| compound | system | method | remark | Bader charge of Ru (ground state) [e] | Bader charge of Ru (with the core hole, counting its charge) [e] |
|---|---|---|---|---|---|
| Ru(0001), with a quarter layer of O in hcp hollows (2×2) | surface Ru atom (bonded to H and 9 Ru; 1.2 Å below the adsorbate-free surface's top heavy atom) beside adsorbed atomic H, coverage 0.99 per nm² | r2SCAN on r2SCAN+rVV10 geometries | - | 0.05 | -0.25 |
| bare RuAl(110) | surface Ru atom (bonded to H, 6 Al and 4 Ru, and to C of the adsorbate; level with the adsorbate-free surface's top heavy atom; one of 2 alike) beside intact adsorbed CoCp2, coverage 1.00 per nm² | r2SCAN on r2SCAN+rVV10 geometries | partly dissociated, with a bond stretched by over 18%; at best metastable, as a reacted form is lower | -1.52 | -1.43 |